r2SCAN+rVV10 run on bare bixbyite In2O3(111), etch step *OH + *OH → *O + H2O(g) (H2O forming from OH and a neighbouring OH; once the site has reacted with 2 HCl), 1.78 nm² cell finished: O-H distance at the transition state (a bond that the reaction forms) = 1.10 Å, scissile O–H bond length in the transition structure = 1.43 angstrom, O-In distance at the transition state (a bond that the reaction breaks, shortest of 3) = 2.37 Å, O-In distance at the transition state (a bond that the reaction breaks, longest of 3) = 3.81 Å, lower limit of the transition-state imaginary vibrational frequency = 313 cm^-1
harmonic transition-state theory on r2SCAN+rVV10//rev-vdW-DF2 run on surface reaction Si2H6(ads) → 2 SiH3(ads) on Si-terminated tetragonal MoSi2(112) with 5.6 I per nm² coadsorbed, 1.24 nm² cell (remark: the same calculation in rev-vdW-DF2 missed its lab check on clean surfaces' barriers; the barrier may be far too high, as the path may not begin at the reactant's lowest pose; the surface itself rearranges; the layer rearranges into a higher form than its reference, and a lower one may exist; the search may have missed a lower arrangement of the layer) finished: log10 γ (reaction probability per gas-phase collision with the surface, no blocking by the layer, 300 °C) = -17.2
DFT-HSE06 run on theta-alumina [C2/m], defect pair of a substitutional Ga impurity at the Al site and a substitutional N impurity at the O site, in its lowest form at each charge (remark: the supercell may bias an open shell's anisotropy; not checked against measurements) finished: formation energy relative to the unstrained crystal at -1.5% hydrostatic volume strain, defect charge 0 = 94 meV, formation energy relative to the unstrained crystal at +1.5% hydrostatic volume strain, defect charge 0 = -92 meV, change in defect formation energy at -2% biaxial strain in the (001) plane for charge state 0 = 229 meV, change in defect formation energy at +2% biaxial strain in the (001) plane for charge state 0 = -251 meV, formation energy relative to the unstrained crystal at -1% strain under [100] uniaxial stress, defect charge 0 = 40 meV, formation energy relative to the unstrained crystal at +1% strain under [100] uniaxial stress, defect charge 0 = -41 meV
DFT-PBEsol run on Q³ α-cristobalite SiO2(101) surface (4.9 SiOH nm⁻²), band of the torsion of OH bonded to Si (one mode per cell) at the reacting site before the step O-HfBr3* + H → O-HfBr2* + HBr (earlier: HfBr4 binds at O-H and loses Br as HBr), 1.6 nm² cell (remark: such values missed their lab check in r2SCAN+rVV10) finished: harm. freq. = 512 cm^-1
PBEsol on r2SCAN geometries run on TaN (tantalum nitride) [P-62m], Mo diffusion by exchange with a vacancy, on Ta's site, paired with a vacancy of Ta (remark: not checked against measurements; may not be converged with the cell's size) finished: vacancy–solute binding energy, positive for attraction = 0.37 eV
rev-vdW-DF2//r2SCAN+rVV10 run on BaF2(111), reaction Ba* + 2 F* + 2 PMe3(g) → Ba vacancy + BaF2(PMe3)2(g) at a top Ba atom (originally bonded to 7 F), 1.48 nm² cell (remark: not checked against measurements) finished: overall reaction energy per removed atom = 4.43 eV
rev-vdW-DF2//r2SCAN+rVV10 run on wurtzite ZnO(10-10), hydroxylated with 3.0 nm⁻² terminal OH, 3.0 nm⁻² bridging OH and 3.0 nm⁻² H2O, reaction O-H* + Hf(NMe2)4 → O-Hf(NMe2)3* + HNMe2 (first ligand exchange), 1.34 nm² cell (remark: not checked against measurements; includes a rearrangement after desorption) finished: E_des of the gaseous product = -0.01 eV
PBEsol ΔSCF on r2SCAN geometries run on cubic yttrium oxide [Ia-3], defect pair of a substitutional Al impurity at the Y site and H in an interstitial position, charge +1, on the Y site with 6 O at 2.25 to 2.33 Å, atom: Y with 6 O at 2.22 to 2.46 Å, 4.0 Å from the defect (remark: such values missed their lab check, which had only other elements) finished: yttrium 3d core-electron binding energy minus its value at the same site in the defect-free lattice = 0.53 eV, Y 3d core-level binding energy shift relative to the average over Y sites in the perfect crystal = 0.51 eV
DFT-HSE06 run on wurtzite gallium nitride, defect pair of a substitutional Ge impurity at the Ga site and a substitutional Li impurity at the Ga site, net spin 2 μB at charge +1 and 1 μB at charge 0 (remark: such values missed their lab check) finished: effective vibrational quantum ħΩ at charge +1 along the generalized coordinate Q between charge states +1 and 0 = 34 meV, relaxation energy in charge state 0, from the equilibrium geometry of charge state +1 = 0.66 eV, Huang–Rhys factor S for relaxation in charge state 0 from the geometry of charge state +1 = 13, effective vibrational quantum ħΩ at charge 0 along the generalized coordinate Q between charge states +1 and 0 = 44 meV
DFT-HSE06 run on alpha-quartz GeO2 [P3121], Al on Ge's site next to interstitial H, charge +1, spin 1/2, about C1 symmetry, nucleus: O with 1 Al at 1.70 Å and 1 Ge at 1.73 Å, 2.7 Å from the atom with the most spin (remark: HSE06, which gave the structure, may spread the hole too far) finished: isotropic ¹⁷O HFCC = -15.5 MHz, ¹⁷O dipolar hyperfine coupling T (A∥ = a_iso + 2T) = -20.5 MHz, ¹⁷O quadrupole coupling constant = -5.33 MHz, η = 0.25, Voronoi spin population of the atom = 0.122 electrons, Ns↑ − Ns↓ in the atom's PAW sphere = 0.003 electrons
r2SCAN on HSE06 geometries run on antiferrodistortive strontium titanate, substitutional Ag impurity at the Ti site, charge 0, spin 1/2, about C1 symmetry, nucleus: O with 1 Ag at 1.97 Å, 1 Ti at 2.03 Å and 3 Sr at 2.60 to 2.77 Å, 1.97 Å from the atom with the most spin (remark: this charge is never the stable one; some of the distortion may be the host's own; in a test radical the isotropic part was over 25% off the all-electron value) finished: isotropic ¹⁷O HFCC = -17.7 MHz, ¹⁷O dipolar hyperfine coupling T (A∥ = a_iso + 2T) = -6.99 MHz
DFT-r2SCAN run on CoSi2 (cobalt disilicide) [Fm-3m], one P atom captured by the Si monovacancy, P next to 4 Co and 6 Si finished: smallest ħω of the three localized P modes in a rigid host lattice = 39 meV, energy quantum of the second-highest of the three localised phosphorus vibrations with the host held fixed = 39 meV, vibrational quantum hν of P in a rigid host (stiffest of three modes) = 39 meV
HISS run on gallium dangling bond back-bonded to three nitrogen atoms near the interface of SiO2 on polar GaN faces, 0.7 Å into the GaN from interface 1, the Ga face, (0001), of GaN against SiO2, total charge 0, reaction: Ga• + H2S → Ga-SH + H (remark: one path at one site in one model; the dangling bond's spin starts on another atom; the released atom ends up bonded, not free; not checked against measurements) finished: energy of the final state relative to the initial state = 0.65 eV
rev-vdW-DF2//r2SCAN+rVV10 run on Ge(111):H (1 H per top Ge), etch step (*Ge)GeH3 + HF(g) → *GeH + GeH3F(g) (HF breaking the last Ge-Ge back bond), 1.25 nm² cell (remark: not checked against measurements) finished: adsorption energy E_ads before reaction (negative = exothermic) = -0.17 eV, energy of reaction for infinitely separated reactants and products = 0.15 eV, ΔE (separated reactants → adsorbed products) = -0.01 eV, desorption energy of the gas-phase product = 0.16 eV
DFT-HSE06 run on ZB gallium arsenide, defect pair of a substitutional Mg impurity at the Ga site and a vacancy on the As sublattice, in its lowest form at each charge finished: formation energy relative to the unstrained crystal at -1.5% hydrostatic volume strain, defect charge 0 = -67 meV, formation energy relative to the unstrained crystal at +1.5% hydrostatic volume strain, defect charge 0 = 42 meV, change in defect formation energy at -2% biaxial strain in the (001) plane, most favorable orientation, charge state 0 = -144 meV, change in defect formation energy at +2% biaxial strain in the (001) plane, most favorable orientation, charge state 0 = 15 meV, ΔE_form (-1% strain, uniaxial stress ∥ [110], q = 0, most stable orientation) = -57 meV, ΔE_form (+1% strain, uniaxial stress ∥ [110], q = 0, most stable orientation) = -17 meV
rev-vdW-DF2 run on HI* → H* + I* on Si-terminated tetragonal WSi2(112) with 4.8 preadsorbed Cl atoms per nm², 1.24 nm² cell (remark: not checked against measurements; the surface itself rearranges; the layer rearranges into a higher form than its reference, and a lower one may exist) finished: ΔrE for separately adsorbed species = -0.93 eV